Q: What does HSE give for the (010) surface plane of Al3GaIn2P3As3 (Cm, #8) (slab thickness = 18.2 Å)?
A: The computed minimum direct band gap is 2.123 eV.

Q: What does HSE06@PBE give for CaO?
A: The computed minimum direct band gap is 6.042 eV.
In the lab, it shows a smallest direct gap of 6.88 eV (NaCl type, single crystal, 2 K, direct gap at X point).